{"formula": "Ti2CoSi2 (100) surface", "sg": "#127", "case": "d_slab = 5.9 Å", "xc": "DFT-HSE06", "work function [eV]": 4.13}
{"formula": "WTi2Si2", "case": "(101)-oriented film, approximately 11 Å thick, indexed in the ordered unit cell, with Zr on the outermost Ti sites", "xc": "DFT-HSE06", "work function [eV]": 3.64}
{"formula": "Co4LaCaGe4 (101) surface", "sg": "#123", "case": "d_slab = 14.8 Å", "xc": "DFT (LDA)", "work function [eV]": 4.40}
{"formula": "CrAs2 (110) surface", "sg": "#36", "case": "d_slab = 8.8 Å", "xc": "DFT-PBEsol", "remark": "doubtful", "work function [eV]": 4.08}